Simulation summary

Rb2Hg3Br8 [Cm] was studied in r2SCAN+rVV10, where its computed band-gap energy equals 2.44 eV.